Computed values

| Formula | Symmetry | System | Theory | Remark | Result |
|---|---|---|---|---|---|
| GaAl$_{2}$Te$_{3}$ | C2/m | n-type carriers | HSE06 + SOC | - | 300 K Seebeck coefficient when doped to 1e+18 carriers per cubic centimeter -526 μV/K; 300 K Seebeck coefficient when doped to 1e+19 carriers per cubic centimeter -329 μV/K; 300 K Seebeck coefficient when doped to 1e+20 carriers per cubic centimeter -150 μV/K; 300 K Seebeck coefficient when doped to 1e+21 carriers per cubic centimeter -53 μV/K |
| MgS | R3m | n-type carriers | r²SCAN + SOC | - | 300 K Seebeck coefficient when doped to 1e+18 carriers per cubic centimeter -331 μV/K; 300 K Seebeck coefficient when doped to 1e+19 carriers per cubic centimeter -149 μV/K; 300 K Seebeck coefficient when doped to 1e+20 carriers per cubic centimeter -42 μV/K |
| Ba$_{2}$Ta$_{2}$O$_{7}$ | C2/m | n-type carriers | r²SCAN + SOC | - | 300 K Seebeck coefficient when doped to 1e+18 carriers per cubic centimeter -416 μV/K; 300 K Seebeck coefficient when doped to 1e+19 carriers per cubic centimeter -224 μV/K; 300 K Seebeck coefficient when doped to 1e+20 carriers per cubic centimeter -74 μV/K |
| Li$_{4}$Ta$_{3}$NbO$_{12}$ | R3 | n-type carriers | r²SCAN + SOC | - | 300 K Seebeck coefficient when doped to 1e+18 carriers per cubic centimeter -709 μV/K; 300 K Seebeck coefficient when doped to 1e+19 carriers per cubic centimeter -511 μV/K; 300 K Seebeck coefficient when doped to 1e+20 carriers per cubic centimeter -315 μV/K; 300 K Seebeck coefficient when doped to 1e+21 carriers per cubic centimeter -134 μV/K |
| YBi$_{3}$V$_{4}$O$_{16}$ | C222 | n-type carriers | r²SCAN + SOC | - | 300 K Seebeck coefficient when doped to 1e+18 carriers per cubic centimeter -685 μV/K; 300 K Seebeck coefficient when doped to 1e+19 carriers per cubic centimeter -486 μV/K; 300 K Seebeck coefficient when doped to 1e+20 carriers per cubic centimeter -288 μV/K; 300 K Seebeck coefficient when doped to 1e+21 carriers per cubic centimeter -92 μV/K |
| Mg$_{2}$CdSeS$_{2}$ | Cmc2$_{1}$ | n-type carriers | r²SCAN + SOC | - | 300 K Seebeck coefficient when doped to 1e+18 carriers per cubic centimeter -315 μV/K; 300 K Seebeck coefficient when doped to 1e+19 carriers per cubic centimeter -137 μV/K; 300 K Seebeck coefficient when doped to 1e+20 carriers per cubic centimeter -37 μV/K |
| SrNb$_{2}$O$_{6}$ | C2/m | n-type carriers | r²SCAN + SOC | - | 300 K Seebeck coefficient when doped to 1e+18 carriers per cubic centimeter -566 μV/K; 300 K Seebeck coefficient when doped to 1e+19 carriers per cubic centimeter -369 μV/K; 300 K Seebeck coefficient when doped to 1e+20 carriers per cubic centimeter -183 μV/K; 300 K Seebeck coefficient when doped to 1e+21 carriers per cubic centimeter -59 μV/K |
| Y6PdBr10 | P-1 | electrons | r²SCAN + SOC | The undoped crystal's own electrons and holes change the coefficient by 10 μV/K or more up to 10¹⁹ per cm³ at 600 K and up to 10²⁰ at 900 K, and the second set's often at heavier doping and lower temperature too. Those values hang on the gap, and on giving electrons and holes the same relaxation time. r2SCAN usually makes a gap too narrow. HSE06 gives these bands a gap of 0.72 eV | 300 K Seebeck coefficient when doped to 1e+18 carriers per cubic centimeter -519 μV/K; 300 K Seebeck coefficient when doped to 1e+19 carriers per cubic centimeter -326 μV/K; 300 K Seebeck coefficient when doped to 1e+20 carriers per cubic centimeter -164 μV/K; 300 K Seebeck coefficient when doped to 1e+21 carriers per cubic centimeter -48 μV/K |